Calculated properties

Sc2PdAl8 (space group P4/mmm) | DFT (r2SCAN) | density 3.64 g/cm³ | energy above competing phases 12 meV/atom | cohesive energy 4.25 eV/atom | states at Fermi level 0.29 per eV per atom
Fe2 Mo1 O4 (space group Cm, no. 8) | DFT (r2SCAN) | density 5.86 g/cm³ | energy above competing phases 81 meV/atom | cohesive energy 5.40 eV/atom
F4 Mn1 Rb2 (space group I4/mmm, no. 139) | r2SCAN+U | density 4.03 g/cm³ | energy above competing phases -4 meV/atom [lab value: density = 3.987 g/cm³ (K2NiF4 type, X-ray density)]
O1 Ti6 (space group P-31m, no. 162) | DFT (r2SCAN) | density 4.72 g/cm³ | cohesive energy 5.28 eV/atom | states at Fermi level 0.625 per eV per atom
P5 Y1 (space group P21/m, no. 11) | DFT (r2SCAN) | density 3.30 g/cm³ | cohesive energy 4.16 eV/atom
LiAs (space group P21/c) | r2SCAN+rVV10 | density 3.82 g/cm³ | energy above competing phases -15 meV/atom | cohesive energy 2.91 eV/atom [lab value: density = 3.77 g/cm³ (monoclinic, X-ray)]
Cu1 Ga1 Hg2 Se4 (space group I-42m, no. 121) | r2SCAN+rVV10 | density 7.05 g/cm³ | energy above competing phases 24 meV/atom | cohesive energy 2.80 eV/atom
La1 Mg2 Si2 (space group P4/mmm, no. 123) | DFT (r2SCAN) | density 3.73 g/cm³ | energy above competing phases -26 meV/atom | cohesive energy 3.86 eV/atom | states at Fermi level 0.30 per eV per atom
Ga16 O32 Sn7 Tc1 (space group Cm, no. 8) | DFT (r2SCAN) | density 5.10 g/cm³ | energy above competing phases 126 meV/atom | cohesive energy 4.72 eV/atom
Hf2 Hg1 N1 (space group Cmcm, no. 63) | DFT (r2SCAN) | density 14.60 g/cm³ | energy above competing phases 30 meV/atom | cohesive energy 5.54 eV/atom | states at Fermi level 0.39 per eV per atom
Pt2 Sn1 Sr2 (space group C2/c, no. 15) | DFT (r2SCAN) | density 9.07 g/cm³ | energy above competing phases -22 meV/atom | cohesive energy 4.58 eV/atom | states at Fermi level 0.52 per eV per atom
Cd15 Cu32 O64 Pt1 (space group C2, no. 5) | r2SCAN+U | density 6.89 g/cm³ | energy above competing phases 23 meV/atom
Cu24CoSn4W3S32 (space group I-42m) | DFT (r2SCAN) | density 5.07 g/cm³ | energy above competing phases 44 meV/atom | cohesive energy 4.01 eV/atom | states at Fermi level 0.15 per eV per atom
Ga2 S2 Te1 (space group Cc, no. 9) | DFT (r2SCAN) | density 4.39 g/cm³ | energy above competing phases 76 meV/atom | cohesive energy 3.38 eV/atom
Fe3 Pd4 (space group C2/m, no. 12) | DFT (r2SCAN) | density 10.09 g/cm³ | energy above competing phases 35 meV/atom | cohesive energy 4.45 eV/atom | states at Fermi level 0.53 per eV per atom
Cu1 Hg2 In1 Se4 (space group Cm, no. 8) | r2SCANh | density 6.94 g/cm³ | energy above competing phases 22 meV/atom
MgCd4S5 (space group I-4) | r2SCAN+rVV10 | density 4.31 g/cm³ | energy above competing phases 13 meV/atom | cohesive energy 3.20 eV/atom
Ir1 O6 Sc3 (space group R-3, no. 148) | DFT (r2SCAN) | density 5.99 g/cm³ | energy above competing phases 74 meV/atom | cohesive energy 6.66 eV/atom
Bi1 Ni2 Sr5 (space group I4/mcm, no. 140) | DFT (r2SCAN) | density 4.78 g/cm³ | energy above competing phases 98 meV/atom | cohesive energy 2.85 eV/atom
Lu1 O4 Y1 (space group P3m1, no. 156) | r2SCAN+rVV10 | density 6.89 g/cm³ | energy above competing phases 142 meV/atom | cohesive energy 6.50 eV/atom
Zr3O2 (space group P63/mmc), no spin | r2SCAN+rVV10 | density 7.07 g/cm³ | cohesive energy 6.97 eV/atom | states at Fermi level 0.233 per eV per atom
Ho1 O6 Pr3 (space group R-3, no. 148) | DFT (r2SCAN) | density 6.70 g/cm³ | energy above competing phases -5 meV/atom
Y3InO6 (space group R-3) | r2SCAN+rVV10 | density 5.51 g/cm³ | energy above competing phases 10 meV/atom | cohesive energy 6.67 eV/atom
Ru3 Si2 Y1 (space group P6/mmm, no. 191) | DFT-PBEsol | density 7.90 g/cm³ | energy above competing phases 103 meV/atom | states at Fermi level 0.94 per eV per atom